formula & case & method & surface deformation energy [eV] & ΔE$_{def}$ of the adsorbate [eV] & adsorbate-surface interaction energy E$_{int}$ at the adsorbed geometry [eV] & nonlocal correlation contribution to the adsorption energy (dispersion) [eV] & ΔZPE of adsorption [eV] & highest harmonic vibrational frequency of the adsorbate [cm^-1] \\
\hline
CH$_4$ on GaN(10$\bar{1}$0) where each outermost Ga holds one NH$_2$ and each outermost N holds one H & intact molecule, surface coverage 1.01 nm^-2 & r2SCAN+rVV10 & 0.00 & 0.00 & -0.17 & -0.11 & 0.03 & 3138 \\